DFT results

* paolovite (Pd2Sn), geometry optimized at the r²SCAN level, axis convention b < a < c: LAK + Boltzmann transport with a constant relaxation time (remark: the same calculation in r2SCAN missed its lab check on Hall coefficients for a constant mean free path; a component's sign depends on the scattering that is assumed) weak-field ordinary Hall coefficient at 295 K with the magnetic field along the a axis 0.621 ×10⁻¹⁰ m³/C, initial slope dρ_H/dB of the ordinary Hall resistivity for B ∥ b at 295 K (negative if electron-like) -3.05 ×10⁻¹⁰ m³/C, 295 K low-field ordinary Hall coefficient (B along c, electrons negative, holes positive) 1.71 ×10⁻¹⁰ m³/C, directional mean of the ordinary Hall coefficient for ωcτ ≪ 1 at 295 K (RH < 0 for electrons) -0.240 ×10⁻¹⁰ m³/C
* the reaction hfac* + N2H4* → Hhfac* + NH2NH* on Rh(211), Hhfac: hexafluoroacetylacetone (enol), hfac: hexafluoroacetylacetonate: harmonic transition-state theory on optB88-vdW//rev-vdW-DF2 (remark: the same calculation in rev-vdW-DF2 missed its lab check on barriers) log₁₀(k_−1/s⁻¹), reverse step, per site with θ = 1 for each reacting adsorbate, T = 300 °C 9.0
* amorphous In-Ga-Zn oxide (In:Ga:Zn = 1:1:4), Ga atom (neighbours O at 1.83, 1.86, 1.87 and 1.90 Å; nearest metal In at 3.08 Å; 2.41 Å from the defect) at interstitial H (charge +1; as a hydroxyl; nearest metals Ga at 2.4 Å, Zn at 2.6 Å, In at 2.6 Å, Ga at 3.1 Å and Ga at 3.5 Å): r2SCAN ΔSCF (remark: not checked against measurements; a learned potential made the glass; without the cell's charged background, about 0.2 eV higher per unit of positive charge) Ga 2p chemical shift in binding energy, referenced to the average of all Ga sites in the defect-free film 0.59 eV
* gaseous ReI5, name: rhenium pentaiodide: ωB97M-V//ωB97X-D3(BJ) (remark: spin-contaminated) I 5p character of the orbital vacated on vertical ionization 86 %, Re 5d character of the orbital vacated on vertical ionization 13 %, root-mean-square orbital radius r_rms of the electron removed by vertical ionization 2.1 angstrom
* single Cu atom on unsupported single-vacancy (SV) graphene, one C removed and the 3 vacancy-edge atoms exchanged for N: r2SCAN+rVV10 (remark: not checked against measurements; leaving the opening costs more) trans-sheet penetration energy barrier measured from the as-landed position 1.06 eV
* a-InGaZnO4 at a low density of 5.53 g/cm³, In atom (bonded to 6 O; to 5 O without the defect; 3.97 Å from the defect) at an O vacancy (charge 0; the missing O was bonded to 2 In and 2 Zn; nearest metals In at 1.6 Å, In at 1.9 Å, Zn at 2.4 Å, Zn at 3.1 Å and Ga at 3.6 Å): DFT-r2SCAN (remark: not checked against measurements; a learned potential made the glass; with the core hole its sign may differ) initial-state indium 1s core-electron binding energy minus its mean value in the film without defects 0.83 eV, initial-state indium 1s core-electron binding energy minus that of the same atom without the defect 0.05 eV
* alpha-quartz SiO2 in P3221, N on O's site, charge 0, spin 1/2, about C1 symmetry, nucleus: O with 2 Si at 1.61 Å, 2.69 Å from the atom with the most spin, the lower in isotropic coupling's size of 2 such: DD-PBE0 on HSE06 geometries ¹⁷O Fermi contact term -1.92 MHz, anisotropic ¹⁷O hyperfine coupling constant b (A∥ = a + 2b) -0.98 MHz, ¹⁷O CQ -5.44 MHz, local spin population from Voronoi analysis 0.004 electrons
* vacant O site in amorphous Ga–Zn oxide (Ga:Zn = 1:5), per-site values, averaged: DD-PBE0 (remark: a learned potential made the glass; not checked against measurements) minimum one-hop energy barrier for vacancy migration, charge +2 0.80 eV
* gas-phase dissociative ionization e⁻ + InMe2(acac) → InMe(acac)⁺ + CH3 + 2 e⁻, acac: acetylacetonato: PBE0-D3(BJ)//ωB97X-D3(BJ) (remark: not checked against measurements) thermochemical threshold at 0 K 8.47 eV
* polar orthorhombic (Pca21) HfO2 with uncompensated vacancies on 3.12% of the O sites, (001) film at 0% biaxial strain, Hf32O62 cell, single domain, axis 1 the long one and 3 along the polarization as counted from fluorite: DFT (LDA) (remark: not checked against measurements) e33 -1.76 C/m2, e31 -1.15 C/m2, e32 -1.35 C/m2, e15 -0.12 C/m2, e24 0.73 C/m2
* CF3C(O)CC(CF3)O adsorbed on the Ir (111) facet: RPBE//rev-vdW-DF2 (remark: the same calculation in rev-vdW-DF2 missed its lab check) formation energy relative to H2O(g), CH4(g), HF(g) and H2(g) 12.11 eV
* cassiterite (tin(IV) oxide), v_O, minimum-energy configuration at every charge state: DFT-HSE06 (remark: not checked against measurements) relaxation volume at charge +1, Fermi level at the top of the valence band 1.8 Å³, charge-state +1 relaxation volume, Fermi level pinned to the conduction band edge 10.6 Å³